Calculated properties

| Crystal | Space group | System | Theory | Remark | Formation energy [eV/atom] | lab value |
|---|---|---|---|---|---|---|
| CdSnSeTe | P3m1, No. 156 | - | rVV10 | - | -0.28 | - |
| TiVO4 | I-4m2, No. 119 | - | DFT (LDA) | doubtful: it includes the strain energy of another functional's geometry | -3.10 | - |
| Ca2VO4 | I-42d, No. 122 | spins ferromagnetic | DFT-PBEsol | - | -2.83 | - |
| TlScF6 | R-3, No. 148 | - | DFT-HSE06 | - | -3.02 | - |
| Mg3La3Pt2Ag | P-62m, No. 189 | - | PET-OMat-S (machine-learned potential) | - | -0.70 | - |
| Hg3Sn2S2Te3 | R3m, No. 160 | - | DFT-PBEsol | - | -0.16 | - |
| Cu3Ga2Sn | Amm2, No. 38 | - | PET-OMAD-S (machine-learned potential) | - | 0.04 | - |
| IrSn8 | P-62m, No. 189 | - | PET-OMat-S (machine-learned potential) | - | -0.07 | - |
| Ba2SnI6 | R-3m | - | DFT (LDA) | doubtful: it includes the strain energy of another functional's geometry | -1.78 | - |
| HfPtNi2Al4 | R3m, No. 160 | - | SevenNet-0 (machine-learned potential) | - | -0.66 | - |
| silver aluminum selenide (AgAlSe2) | P42/m, No. 84 | - | DFT-PBEsol | - | -0.50 | - |
| manganese(III) fluoride (MnF3) | Pm-3m, No. 221 | spins ferromagnetic | DFT-PBEsol | - | -2.35 | MnF3 (C2/c): formation enthalpy -1071.1 kJ/mol (298 K) |
| CsBiF4 | C2 | - | DFT (LDA) | doubtful | -2.82 | - |
| Cu2Ge | P-62m, No. 189 | - | DFT-PBEsol | - | 0.14 | - |
| Ru3Co2Si5 | R-3m, No. 166 | - | DFT-PBEsol | - | -0.55 | - |
| niobium oxide arsenate (NbAsO5) | P4/nmm, No. 129 | - | MS1 | - | -2.02 | - |
| BaHfN2O8 | P-3m1 | - | DFT-HSE06 | doubtful: it includes the strain energy of another functional's geometry | -1.36 | - |
| Sr4Ir4Ga2SnGe | I4mm, No. 107 | - | optB88-vdW | doubtful: it includes the strain energy of another functional's geometry | -0.58 | - |
| Cs2SnClBr5 | I4mm, No. 107 | - | PET-OMat-S (machine-learned potential) | - | -1.46 | - |
| FeBi3O7 | C2221 | - | AM05 | not the ground state | -1.22 | - |
| Pb3GeSe4 | Pm, No. 6 | P1 order | PET-MAD-S 1.6 (machine-learned potential) | doubtful: it includes the strain energy of another functional's geometry | -0.38 | - |
| CdSnSTe | I-4m2, No. 119 | - | AM05 | - | -0.34 | - |
| LuSc5Se4P4 | P-1, No. 2 | - | DFT-PBEsol | - | -1.38 | - |
| HgZn7S7Se | P3m1 | - | PBEsol+D3(BJ) | - | -0.75 | - |